Computed values

NbPd$_{8}$Ti$_{3}$ (Immm)
functional: WC
density of states within about 0.4 eV of the Fermi level: 0.589 states/eV per atom

Ni4NbWAl6 (C2/m)
functional: DFT-PBEsol
density of states within about 0.4 eV of the Fermi level: 0.586 states/eV per atom
shear modulus (Hill average): 77.27 GPa
Young's modulus (Hill average): 201.0 GPa
Poisson's ratio (Hill average): 0.301
longitudinal speed of sound in a polycrystal: 6.210 km/s
transverse speed of sound in a polycrystal: 3.315 km/s

Fe$_{2}$Ni$_{9}$Sn (Immm)
functional: DFT-PBEsol
density of states within about 0.4 eV of the Fermi level: 1.050 states/eV per atom
spin polarisation near the Fermi level: -35.75 %
shear modulus (Hill average): 87.90 GPa
Young's modulus (Hill average): 231.1 GPa
highest zone-centre vibration of the computed cell: 286.2 cm⁻¹
largest spin moment on one atom: 2.742 μB

InZnZr$_{2}$ (P4/mmm)
functional: HISS
density of states within about 0.4 eV of the Fermi level: 0.644 states/eV per atom

ZrScRh10 (C2/m)
functional: optPBE-vdW
density of states within about 0.4 eV of the Fermi level: 1.200 states/eV per atom

Cu$_{3}$SbTe$_{4}$ (C2/m)
functional: DFT (r2SCAN)
density of states within about 0.4 eV of the Fermi level: 0.396 states/eV per atom
highest zone-centre vibration of the computed cell: 203.2 cm⁻¹

InLaNSc$_{2}$ (P4/mmm)
functional: DFT-PBEsol
density of states within about 0.4 eV of the Fermi level: 0.598 states/eV per atom
highest zone-centre vibration of the computed cell: 449.9 cm⁻¹

BaTi2As2O (P4/mmm)
functional: HISS
density of states within about 0.4 eV of the Fermi level: 0.333 states/eV per atom

MoNb$_{3}$S$_{8}$ (R3m), +1.5% (0001) biaxial strain
functional: r²SCAN+D3(BJ)
density of states within about 0.4 eV of the Fermi level: 0.623 states/eV per atom
energy relative to the unstrained cell: 6.842 meV/atom
mean in-plane stress, positive in tension: 3.711 GPa

Nb10CoRh (C2/m), +3% biaxial strain in the (100) plane
functional: v2-sregTM
density of states within about 0.4 eV of the Fermi level: 0.982 states/eV per atom

C$_{2}$N$_{4}$NbV$_{5}$ (Amm2)
functional: optB86b-vdW
density of states within about 0.4 eV of the Fermi level: 0.367 states/eV per atom

HfInN2 (P4/mmm)
functional: DFT-PBEsol
density of states within about 0.4 eV of the Fermi level: 0.277 states/eV per atom
highest zone-centre vibration of the computed cell: 493.7 cm⁻¹
energy of mixing from HfN and InN in the Fm-3m structure: 196.6 meV/atom

N$_{2}$TiY (C2/m)
functional: hybrid DFT (HSE06)
density of states within about 0.4 eV of the Fermi level: 0.256 states/eV per atom

AlCZr$_{2}$ (C2/m)
functional: AM05
density of states within about 0.4 eV of the Fermi level: 0.426 states/eV per atom

O$_{6}$Ti$_{5}$Zr (P$\bar{6}$2m)
functional: DFT (r2SCAN)
density of states within about 0.4 eV of the Fermi level: 0.197 states/eV per atom
highest zone-centre vibration of the computed cell: 597.5 cm⁻¹
energy of mixing from TiO and ZrO in the P-62m structure: 26.94 meV/atom

AlGaN$_{2}$Sc$_{6}$ (Fm$\bar{3}$m)
functional: HISS+SOC
density of states within about 0.4 eV of the Fermi level: 0.369 states/eV per atom
energy of mixing from Sc3GaN and Sc3AlN in the Pm-3m structure: 0.536 meV/atom

O$_{9}$YZr$_{4}$ (P1), under 2.5 GPa
functional: vdW-DF-C09
density of states within about 0.4 eV of the Fermi level: 0.300 states/eV per atom

ReMo3Se8 (P-6m2)
functional: r²SCAN+D3(BJ)
density of states within about 0.4 eV of the Fermi level: 0.304 states/eV per atom

CdPd$_{6}$Pt$_{3}$Tl$_{2}$ (C2/m)
functional: optB88-vdW
density of states within about 0.4 eV of the Fermi level: 0.811 states/eV per atom

HfIr$_{6}$Sc$_{4}$Ti (C2/m), -1% (100) biaxial strain
functional: DFT-PBEsol
density of states within about 0.4 eV of the Fermi level: 0.512 states/eV per atom
energy relative to the unstrained cell: 3.512 meV/atom
mean in-plane stress, positive in tension: -3.313 GPa

Ba3CaSn2Bi2 (Fmmm)
functional: hybrid DFT (HSE06)
density of states within about 0.4 eV of the Fermi level: 0.430 states/eV per atom
highest zone-centre vibration of the computed cell: 135.5 cm⁻¹

S$_{2}$Sc$_{3}$Te$_{2}$ (C2/m)
functional: TM
density of states within about 0.4 eV of the Fermi level: 0.311 states/eV per atom

Rh4As4Te3S (Cm), on the lattice of Rh4As4Se3S
functional: TASK
density of states within about 0.4 eV of the Fermi level: 0.074 states/eV per atom

Nb$_{3}$Pd (Pm$\bar{3}$n)
functional: DFT (r2SCAN)
density of states within about 0.4 eV of the Fermi level: 1.095 states/eV per atom
shear modulus (Hill average): 77.14 GPa
Young's modulus (Hill average): 204.7 GPa
elastic constant C11: 361.0 GPa
elastic constant C12: 114.9 GPa
elastic constant C44: 55.91 GPa